First-principles data

RbCuO2 (Cmcm), (100) surface, 7.3 Å film
functional: SevenNet-l3i5 (machine-learned potential)
surface formation energy: 0.22 J m-2

TiB (Cmcm), (100) surface, 9.8 Å film
functional: PET-MAD-S 1.6 (machine-learned potential)
surface formation energy: 3.65 J m-2

YAu3 (Pmmn, orthorhombic), (001) face, 5.1 Å thick
functional: r²SCAN
surface formation energy: 0.87 J m-2

PdNiSn4 (P2_1/c, monoclinic), (010) face, 3.5 Å thick
functional: HSE
remark: doubtful: it includes the strain energy of another functional's geometry
surface formation energy: 0.78 J m-2

In2Ga3P5 (I-4m2, tetragonal), (100) face, 4.0 Å thick
functional: r²SCAN
surface formation energy: 0.64 J m-2

WCr3 (Fm-3m, cubic), (110) face, 10.3 Å thick
functional: GGA-PBEsol
surface formation energy: 3.50 J m-2

TiRu2Ni3Al4 (P4mm, tetragonal), (110) face, 6.3 Å thick
functional: HSE12s
remark: doubtful: it includes the strain energy of another functional's geometry
surface formation energy: 2.13 J m-2

SrPS4 (P-1), (001) surface, 14.9 Å film
functional: HSE
surface formation energy: 0.21 J m-2

Fe2CoPt3 (P2/m, monoclinic), (001) face, 13.0 Å thick
functional: r2SCAN+rVV10
remark: doubtful: it includes the strain energy of another functional's geometry
surface formation energy: 2.29 J m-2

Bi3AsSe2 (C2/c), (010) surface, 6.9 Å film
functional: GGA-PBEsol
surface formation energy: 0.49 J m-2

Y3Au2Ga (P4/mmm, tetragonal), (110) face, 5.0 Å thick
functional: PET-OMat-S (machine-learned potential)
surface formation energy: 0.89 J m-2

TiFeSi (Pnma, orthorhombic), (010) face, 3.9 Å thick
functional: HSE
remark: doubtful: it includes the strain energy of another functional's geometry
surface formation energy: 2.74 J m-2

CdInPS (R3m, rhombohedral), (11-20) face, 8.3 Å thick
functional: PET-OMat-S+D3(BJ) (machine-learned potential)
surface formation energy: 0.66 J m-2

FeCo4 (P-3m1, trigonal), (10-10) face, 8.5 Å thick
functional: EAM (force field)
surface formation energy: 1.96 J m-2

Sr2MnO3Cl (P4/nmm, tetragonal), (100) face, 7.7 Å thick
functional: PET-OMat-S (machine-learned potential)
surface formation energy: 0.65 J m-2

Pb5SSe2Te2 (C2/m), (010) surface, 8.8 Å film
functional: HSEsol
remark: doubtful: it includes the strain energy of another functional's geometry
surface formation energy: 0.30 J m-2

Cs2Y2S3Te (P3m1), (11-20) surface, 10.3 Å film
functional: vdW-DF2
remark: doubtful: it includes the strain energy of another functional's geometry
surface formation energy: 0.48 J m-2

BaPtZnIn (R3m, rhombohedral), (11-20) face, 9.0 Å thick
functional: GGA-PBEsol
surface formation energy: 0.77 J m-2

HfZr4Zn5 (P4/mmm), (110) surface, 4.6 Å film
functional: MACE-MPA-0 (machine-learned potential)
surface formation energy: 1.52 J m-2

Cs2SnHg2Te4 (C2/m, monoclinic), (010) face, 9.4 Å thick
functional: HSE
surface formation energy: 0.15 J m-2

Ba2InTe4 (P2_1/m, monoclinic), (100) face, 7.8 Å thick
functional: r2SCAN+SOC
surface formation energy: 0.39 J m-2

CuBiSF2 (Cmcm, orthorhombic), (110) face, 11.0 Å thick
functional: HSE
surface formation energy: 0.17 J m-2

YbPb (P4/mmm), (110) surface, 12.5 Å film
functional: GGA-PBEsol
surface formation energy: 0.67 J m-2

K2TlPO4 (Imm2), (100) surface, 11.3 Å film
functional: r²SCAN
surface formation energy: 0.40 J m-2